r2SCAN+rVV10 predicts that a shorted metal-ferroelectric-metal structure of Pca2_1 ZrO2(001) with W(110) as top and bottom electrodes (8 cation planes thick, bcc W strained to fit the film, abrupt single-domain model, polarization counted from cubic fluorite, with 1/2 O removed for each outermost cation at its top interface, polarized away from the top interface, at the interface that the polarization points away from) (remark: not checked against measurements) has an area-normalised count of contacts from film oxygen to electrode tungsten of 8.8 per nm², a min. contact length (film O to electrode W) of 2.05 Å, a mean separation of film O and electrode W atoms in contact across the interface of 2.15 Å, an area-normalised count of contacts from film zirconium to electrode tungsten of 28.8 per nm², a min. contact length (film Zr to electrode W) of 2.78 Å and a mean separation of film Zr and electrode W atoms in contact across the interface of 3.42 Å.